Computed values

SiH4 adsorbed on Si-terminated PtSi(011) (axes b < a < c) precovered with 4.4 PF3 per nm², 1.58 nm² cell; rev-vdW-DF2 (remark: the layer rearranges into a lower form than its reference; the search may have missed a lower arrangement of the layer); r_max(Si–H), adsorbate-internal bonds 1.50 Å
Si3H8 adsorbed on the CH2CHCH2-precovered (1.7 nm⁻²), Ni/Si-terminated NiSi(111) surface, 1.16 nm² cell; rev-vdW-DF2; r_max(Si–H), adsorbate-internal bonds 1.51 Å; silicon–silicon bond length in the adsorbate 2.35 Å